DFT results

Sr<sub>2</sub>CaB<sub>2</sub>O<sub>6</sub> in C2/m by DFT-PBEsol => bulk modulus B 98 GPa
HfPtSi in Pnma by PET-OMAD-S (machine-learned potential) => bulk modulus B 187 GPa
SrAuP in P-6m2 by PET-MAD-S 1.6 (machine-learned potential) => bulk modulus B 64 GPa
PdPtNi<sub>8</sub> in P4/m by DFT-PBEsol => bulk modulus B 230 GPa
K2NaI3 in Immm by vdW-DF => bulk modulus B 16 GPa
PtSnTe<sub>3</sub>S in P3m1 by r2SCAN+D3(BJ) => bulk modulus B 40 GPa
TaNbCuNi in P4mm by DFT-PBEsol => bulk modulus B 207 GPa
La<sub>3</sub>CuO<sub>6</sub> in P2/m by DFT-PBEsol => bulk modulus B 130 GPa
CrCdGaF<sub>6</sub> in P312 by SevenNet-l3i5 (machine-learned potential) => bulk modulus B 30 GPa
TaCu<sub>2</sub>Al in P4/mmm by DFT (LDA) => bulk modulus B 181 GPa
ZrAg5Sb in P4/mmm by DFT-PBEsol => bulk modulus B 94 GPa
MgLaPd<sub>2</sub> in P4/mmm by DFT-PBEsol => bulk modulus B 85 GPa